Computed values

| formula | space group | system | functional | remark | result |
|---|---|---|---|---|---|
| Hf4Mn | I4/m | on the lattice of Ta4Mn | r2SCAN+rVV10 | - | N(E) within ~0.2 eV of E$_{F}$ 0.831 states/eV per atom |
| Y$_{2}$Ni$_{2}$Te | P$\bar{6}$m2 | -1% (0001) biaxial strain | revTPSS | - | N(E) within ~0.2 eV of E$_{F}$ 1.161 states/eV per atom |
| ordered In$_{0.75}$Ga$_{0.25}$P$_{0.5}$Sb$_{0.5}$ | C2/m | - | DFT-r2SCAN | - | N(E) within ~0.2 eV of E$_{F}$ 0.397 states/eV per atom |
| Ta2CoIr3 | R-3m | - | AM05 | - | N(E) within ~0.2 eV of E$_{F}$ 1.282 states/eV per atom |
| V4CrFe | P4/mmm | - | LDA (VWN) | - | N(E) within ~0.2 eV of E$_{F}$ 0.698 states/eV per atom |
| IrNi$_{5}$ | Cmmm | - | DFT-r2SCAN | - | N(E) within ~0.2 eV of E$_{F}$ 1.146 states/eV per atom; spin polarization near E$_{F}$ -67.87 %; maximum atom-resolved spin moment 0.853 Bohr magnetons |
| ZrNbAs$_{2}$ | P6$_{3}$mc | - | DFT-HSE06 | - | N(E) within ~0.2 eV of E$_{F}$ 0.409 states/eV per atom |
| Zr$_{4}$CN$_{2}$ | I$\bar{4}$m2 | cell parameters taken from Nb$_{4}$CN$_{2}$ | HSEsol | - | N(E) within ~0.2 eV of E$_{F}$ 0.500 states/eV per atom |
| YZn2GaAl | Imm2 | - | DFT-r2SCAN | - | N(E) within ~0.2 eV of E$_{F}$ 0.189 states/eV per atom; intraband plasma frequency ω$_{p}$ (isotropic average) 4.422 eV; directionally averaged resistivity–mean free path product 22.75 10⁻¹⁶ Ω m² |
| BaPtZnIn | R3m | - | r2SCAN+SOC | - | N(E) within ~0.2 eV of E$_{F}$ 0.428 states/eV per atom; mean Fermi velocity ⟨v$_{F}$⟩ 5.105 10⁵ m/s |
| Zr2Se3Te | P3m1 | on the lattice of Pt2Se3Te | r2SCAN+rVV10 | - | N(E) within ~0.2 eV of E$_{F}$ 0.191 states/eV per atom |
| Cs$_{3}$AgTe | P6$_{3}$/m | ε_[0001] = -1.5%, uniaxial | r2SCAN-L | doubtful | N(E) within ~0.2 eV of E$_{F}$ 0.388 states/eV per atom |
| IrCoAl$_{2}$ | Fm$\bar{3}$m | cell parameters taken from IrRhAl$_{2}$ | DFT-r2SCAN | - | N(E) within ~0.2 eV of E$_{F}$ 0.345 states/eV per atom; mean Fermi velocity ⟨v$_{F}$⟩ 6.182 10⁵ m/s; spin polarization near E$_{F}$ 34.57 %; maximum atom-resolved spin moment 0.908 Bohr magnetons; intraband plasma frequency ω$_{p}$ (isotropic average) 5.553 eV; directionally averaged resistivity–mean free path product 11.48 10⁻¹⁶ Ω m² |
| ordered W$_{0.5}$Mo$_{0.5}$Pd$_{2}$ | P4/mmm | - | DFT-HSE06 | - | N(E) within ~0.2 eV of E$_{F}$ 0.590 states/eV per atom |
| L12 Pt3Pb | Pm-3m | - | SCAN | - | N(E) within ~0.2 eV of E$_{F}$ 0.287 states/eV per atom; mean Fermi velocity ⟨v$_{F}$⟩ 3.260 10⁵ m/s |
| Zr$_{2}$CO | R$\bar{3}$m | under 2 GPa | DFT-HSE06 | - | N(E) within ~0.2 eV of E$_{F}$ 0.232 states/eV per atom; mean Fermi velocity ⟨v$_{F}$⟩ 7.579 10⁵ m/s |